Calculated properties

PBE+D3(BJ) predicts that TaW2ReSe8 (space group P-6m2) (remark: doubtful) has a highest spin magnetic moment among all atomic sites of 0.383 μB.

r²SCAN predicts that Na2Co5Si4O14 (space group P-1) has a highest spin magnetic moment among all atomic sites of 2.700 μB.

PBE+U gives Mg₂GdPt₉ (space group #127) a highest spin magnetic moment among all atomic sites of 6.890 μB.

PBE predicts that Ta6Cr3Ni3C2 (space group Imm2) has a highest spin magnetic moment among all atomic sites of 0.000 μB.